Calculated properties

r²SCAN run on In5Ga (space group Cmmm) finished: distance between the nearest indium and gallium atoms = 3.02 Å, minimum In–In interatomic distance = 3.11 Å
r²SCAN run on Li2YScAg2In2 (space group P-4m2) finished: distance between the nearest silver and indium atoms = 2.88 Å, distance between the nearest lithium and indium atoms = 2.88 Å, distance between the nearest lithium and scandium atoms = 2.88 Å, distance between the nearest scandium and silver atoms = 2.88 Å, distance between the nearest yttrium and silver atoms = 2.97 Å
r²SCAN run on Sr2Pd4AuGa3 (space group P-4m2) finished: distance between the nearest palladium and gallium atoms = 2.46 Å, distance between the nearest palladium and gold atoms = 2.68 Å, distance between the nearest strontium and palladium atoms = 3.30 Å
r²SCAN run on CoPd9Cu2 (space group P4/mmm) finished: distance between the nearest palladium and copper atoms = 2.71 Å, distance between the nearest cobalt and palladium atoms = 2.72 Å, minimum Pd–Pd interatomic distance = 2.72 Å
r²SCAN run on Sc4Pt3Ge (space group R-3m) finished: distance between the nearest scandium and platinum atoms = 2.80 Å, distance between the nearest scandium and germanium atoms = 2.88 Å
r2SCAN+rVV10 run on Fe2TaS3 (space group P21/m) finished: distance between the nearest iron and sulfur atoms = 2.32 Å, distance between the nearest tantalum and sulfur atoms = 2.39 Å
r²SCAN run on Na2HfSi4O11 (space group C2/c) finished: distance between the nearest silicon and oxygen atoms = 1.60 Å, distance between the nearest hafnium and oxygen atoms = 2.04 Å, distance between the nearest sodium and oxygen atoms = 2.35 Å
r²SCAN run on YbCl2 (space group Pbca) finished: distance between the nearest ytterbium and chlorine atoms = 2.74 Å
r²SCAN run on ScZn2 (space group P6_3/mmc) finished: minimum Zn–Zn interatomic distance = 2.54 Å, distance between the nearest scandium and zinc atoms = 3.00 Å
r²SCAN run on Y2CTe (space group R-3m) finished: distance between the nearest yttrium and carbon atoms = 2.58 Å, distance between the nearest yttrium and tellurium atoms = 3.11 Å
r²SCAN run on BaAu3In (space group Cmcm) finished: distance between the nearest gold and indium atoms = 2.72 Å, minimum Au–Au interatomic distance = 2.79 Å, distance between the nearest barium and gold atoms = 3.37 Å
r2SCAN+rVV10 run on ZnInAlTe2Se2 (space group C2) finished: distance between the nearest aluminum and selenium atoms = 2.42 Å, distance between the nearest zinc and selenium atoms = 2.51 Å, distance between the nearest aluminum and tellurium atoms = 2.62 Å, distance between the nearest indium and selenium atoms = 2.62 Å
r²SCAN run on Fe2Pd3Cu3 (space group Immm) finished: distance between the nearest iron and palladium atoms = 2.56 Å, distance between the nearest palladium and copper atoms = 2.60 Å
r2SCAN+rVV10 run on Cs4CeAc3S8 (space group R-3m) finished: distance between the nearest cerium and sulfur atoms = 2.92 Å, distance between the nearest actinium and sulfur atoms = 2.99 Å, distance between the nearest cesium and sulfur atoms = 3.53 Å
r²SCAN run on Ni5Sb2 (space group C2/m) finished: minimum Ni–Ni interatomic distance = 2.55 Å, distance between the nearest nickel and antimony atoms = 2.55 Å
r²SCAN run on Li2CeSbS4 (space group Imma) finished: distance between the nearest lithium and sulfur atoms = 2.74 Å, distance between the nearest antimony and sulfur atoms = 2.77 Å, distance between the nearest cerium and sulfur atoms = 2.83 Å
r²SCAN run on Ni5CuSi3 (space group P6_3/mcm) finished: distance between the nearest nickel and silicon atoms = 2.23 Å, distance between the nearest nickel and copper atoms = 2.46 Å, minimum Ni–Ni interatomic distance = 2.46 Å
r²SCAN run on MnAu2Zn6 (space group C2/m) finished: minimum Zn–Zn interatomic distance = 2.66 Å, distance between the nearest gold and zinc atoms = 2.68 Å, distance between the nearest manganese and gold atoms = 2.73 Å
r²SCAN run on BaSrInNbO6 (space group F-43m) finished: distance between the nearest niobium and oxygen atoms = 1.98 Å, distance between the nearest indium and oxygen atoms = 2.14 Å, distance between the nearest barium and oxygen atoms = 2.92 Å, distance between the nearest strontium and oxygen atoms = 2.92 Å
r2SCAN+rVV10 run on K3Ba2UTe6 (space group C2/m) finished: distance between the nearest uranium and tellurium atoms = 3.02 Å, distance between the nearest barium and tellurium atoms = 3.45 Å, distance between the nearest potassium and tellurium atoms = 3.45 Å
r2SCAN+rVV10 run on Ba2InTiTe5 (space group Cmc21) finished: distance between the nearest indium and tellurium atoms = 2.72 Å, distance between the nearest titanium and tellurium atoms = 2.73 Å, distance between the nearest barium and tellurium atoms = 3.43 Å
r2SCAN+U+rVV10 run on YAgMnCl6 (space group P-31c) finished: distance between the nearest manganese and chlorine atoms = 2.54 Å, distance between the nearest yttrium and chlorine atoms = 2.64 Å, distance between the nearest silver and chlorine atoms = 2.75 Å
r²SCAN run on Mg4RhCu (space group P4/mmm) finished: distance between the nearest magnesium and rhodium atoms = 2.67 Å, distance between the nearest magnesium and copper atoms = 2.71 Å
r2SCAN+rVV10 run on K2TlCeSe4 (space group P2/m) finished: distance between the nearest thallium and selenium atoms = 2.90 Å, distance between the nearest cerium and selenium atoms = 2.93 Å, distance between the nearest potassium and selenium atoms = 3.26 Å
r2SCAN+rVV10 run on C20H10ClN5OS (space group P-1) finished: distance between the nearest hydrogen and nitrogen atoms = 1.02 Å, distance between the nearest carbon and hydrogen atoms = 1.08 Å, distance between the nearest carbon and nitrogen atoms = 1.16 Å, distance between the nearest carbon and oxygen atoms = 1.22 Å, minimum C–C interatomic distance = 1.38 Å, distance between the nearest carbon and sulfur atoms = 1.73 Å
r²SCAN run on Hf4Fe4Si7 (space group I4/mmm) finished: minimum Si–Si interatomic distance = 2.36 Å, distance between the nearest iron and silicon atoms = 2.37 Å, distance between the nearest hafnium and silicon atoms = 2.73 Å
r²SCAN run on Ti2GaSi (space group Amm2) finished: distance between the nearest gallium and silicon atoms = 2.45 Å, distance between the nearest titanium and gallium atoms = 2.59 Å, distance between the nearest titanium and silicon atoms = 2.59 Å
r2SCAN+rVV10 run on Mg8PbBi6 (space group R-3) finished: distance between the nearest magnesium and bismuth atoms = 2.91 Å, distance between the nearest lead and bismuth atoms = 3.31 Å
r²SCAN run on Ca3Au8Sn3 (space group C2/m) finished: distance between the nearest gold and tin atoms = 2.65 Å, minimum Au–Au interatomic distance = 2.75 Å, distance between the nearest calcium and gold atoms = 3.15 Å
r²SCAN run on Rb3KBi2O5 (space group Cm) finished: distance between the nearest bismuth and oxygen atoms = 2.02 Å, distance between the nearest potassium and oxygen atoms = 2.63 Å, distance between the nearest rubidium and oxygen atoms = 2.75 Å
r²SCAN run on LaSiAs3 (space group Pbca) finished: distance between the nearest silicon and arsenic atoms = 2.30 Å, minimum As–As interatomic distance = 2.97 Å, distance between the nearest lanthanum and arsenic atoms = 3.10 Å
r2SCAN+U run on BiMn2ScO6 (space group R3) finished: distance between the nearest manganese and oxygen atoms = 1.91 Å, distance between the nearest scandium and oxygen atoms = 2.12 Å, distance between the nearest bismuth and oxygen atoms = 2.35 Å